With r²SCAN+rVV10, we obtain for trigonal CmTc₂O₈ (space group P3̄m1) a sizes of spin moments (with spin-orbit coupling, Cm) of 6.14 μB, a sizes of spin moments (with spin-orbit coupling, Tc) of 0.18 μB and a net spin moment (with spin-orbit coupling) of 5.88 μB per formula unit. With r2SCAN, we obtain for Ca4Ag2Au5 (space group P2/m) a unscreened plasma energy of free electrons of 4.76 eV, a least unscreened plasma energy over polarisations of 4.43 eV, a lowest plasmon of 8.43 eV, a plasmonic quality −ε1/ε2 at 633 nm of 0.68, a sunlight absorbed by an opaque piece of 36 % and a daylight through a 10 nm film of 39 %.